Calculations on a C atom (bonded to H, C and S, and to Ru of the surface; one of 2 alike) of intact adsorbed thiophene on bare Ru(0001) (coverage 0.99 per nm²) with RPBE ΔSCF on r²SCAN+rVV10 geometries (remark: not checked against measurements; at best metastable, as a reacted form is lower) yield a core-level C 1s binding-energy shift (relative to C bonded to H, C and S in gaseous thiophene, after adding the adsorbate-free surface's work function) of -1.30 eV.

With r²SCAN ΔSCF on r²SCAN+rVV10 geometries, we obtain for a C atom (in C6H10; bonded to 2 C, and to Si of the surface) of reacted 3-hexyne (inserted into a surface Si-O bond) on dried amorphous SiO2, with strained, exposed Si and 1.4 free OH per nm² (coverage 0.69 per nm²) (remark: not checked against measurements; one small patch, and a learned potential made the glass; the surface is metastable, as it has a lower form; other products may be lower) a core-level C 1s binding-energy shift (relative to C bonded to 2 C in gaseous hexyne) of -0.53 eV, an initial-state part of the C 1s shift (relative to C bonded to 2 C in gaseous hexyne) of 0.69 eV and a final-state (screening) part of the C 1s shift (relative to C bonded to 2 C in gaseous hexyne) of -1.22 eV.

Calculations on a C atom (in C6H18N3Ti; bonded to 3 H and N; one of 6 alike) of the adsorbed product of the step Ti(NMe2)4 → Ti(NMe2)3* + NMe2* on Mo(110)-(2×1)-O (θ = 1/2, 3-fold hollow sites) (surface coverage 0.89 nm⁻²) with r²SCAN ΔSCF on r²SCAN+rVV10 geometries (remark: not checked against measurements; the product may have lower forms) yield a ΔBE(C 1s) relative to C bound to 3 H and N in TDMAT vapor, with the surface's pre-adsorption work function φ added of -0.40 eV, an initial-state part of the C 1s shift (relative to C bonded to 3 H and N in gaseous Ti(NMe2)4, after adding the adsorbate-free surface's work function) of 1.27 eV and a final-state (screening) part of the C 1s shift (relative to C bonded to 3 H and N in gaseous Ti(NMe2)4, after adding the adsorbate-free surface's work function) of -1.67 eV.

With PBEsol ΔSCF on r²SCAN+rVV10 geometries, we obtain for a C atom (in C2H4O2; bonded to 3 H and C) of reacted acetic acid (inserted into a surface Si-Si bond) on dimerized Si(100) (2×1) fully covered by NH2/H pairs, one per dimer, with the NH2 groups in line along one side of the row (surface coverage 0.85 nm⁻²) (remark: not checked against measurements; other products may be lower) a C 1s BE shift (reference: C attached to C and 3 H in AcOH vapor) of -2.27 eV.

With PBEsol ΔSCF on r²SCAN+rVV10 geometries, we obtain for a C atom (in C2H6In; bonded to 3 H and In; one of 2 alike) of the adsorbed product of the step O-H* + InMe3 → O-InMe2* + CH4 on hydroxylated α-Al2O3(0001) slab carrying 15.3 bridging OH groups per square nanometer of surface (surface coverage 0.73 nm⁻²) (remark: not checked against measurements; the product may have lower forms) an EB(C 1s) − EB(C 1s, C bonded to 3 H and In in gas-phase InMe3) of -1.20 eV.

With HSE06 ΔSCF on r²SCAN+rVV10 geometries, we obtain for a C atom (bonded to 3 H and Si; one of 3 alike) of intact adsorbed SiMe3(NMe2) on monoclinic HfO2(-111) hydroxylated to 2.3 bridged and 2.3 terminal OH groups/nm² (surface coverage 0.76 nm⁻²) (remark: not checked against measurements) an EB(C 1s) − EB(C 1s of C bonded to 3 H and one Si in SiMe3(NMe2) gas) of -0.14 eV.

Calculations on a C atom (bonded to 3 H and Al, and to Ir of the surface) of intact adsorbed AlMe2Cl on bare Ir(111) (coverage 0.98 per nm²) with r²SCAN ΔSCF on r²SCAN+rVV10 geometries (remark: not checked against measurements; partly dissociated, with a bond stretched by over 18%) yield a C 1s binding energy plus the adsorbate-free surface's work function, minus the 1s binding energy of C bonded to 3 H and Al in gaseous AlMe2Cl of -0.78 eV, an initial-state part of the C 1s shift (relative to C bonded to 3 H and Al in gaseous AlMe2Cl, after adding the adsorbate-free surface's work function) of 2.21 eV and a final-state (screening) part of the C 1s shift (relative to C bonded to 3 H and Al in gaseous AlMe2Cl, after adding the adsorbate-free surface's work function) of -2.99 eV.

With PBEsol ΔSCF on r²SCAN+rVV10 geometries, we obtain for a C atom (in C4F6; bonded to 2 C and F; one of 2 alike) of reacted hexafluorobutadiene (inserted into a surface Ge-Si bond) on Si0.5Ge0.5(100)-2×1 with 1 ML of H (one on every dimer atom) (surface coverage 0.82 nm⁻²) (remark: not checked against measurements; one random arrangement of the alloy; other products may be lower; less sure, as electrons probably drifted into a level that the hole pulls down) a core-level C 1s binding-energy shift (relative to C bonded to 2 C and F in gaseous C4F6) of -2.28 eV.

With PBEsol ΔSCF on r²SCAN+rVV10 geometries, we obtain for a C atom (bonded to O and 2 C) of intact adsorbed hexafluoroacetylacetone (enol) on am-InGaZnO4 with a surface OH concentration of 6.9 per nm² (surface coverage 0.86 nm⁻²) (remark: not checked against measurements; one small patch, and a learned potential made the glass; the surface is metastable, as it has a lower form; at best metastable, as a reacted form is lower; a bond of the surface opens) a C 1s BE shift from the C site in an isolated Hhfac molecule coordinated to O and 2 C (adjacent non-hydrogen atoms at 1.31, 1.36 and 1.52 Å) of -2.77 eV.